| crystal | case | method | remark | binding energy (positive if bound) relative to 2 separate atoms of interstitial F 4.2 Å into the amorphous SiO2 (Fermi level at the CBM of GaN) [eV] |
|---|---|---|---|---|
| complex of one oxygen vacancy and 2 fluorine atoms near the interface of SiO2 on the polar surfaces of GaN | interface 2 between GaN (N face, (000-1)) and amorphous SiO2, 1.4 Å into the SiO2 | DFT-HSE06 | one site in one model; not checked against measurements | 1.27 |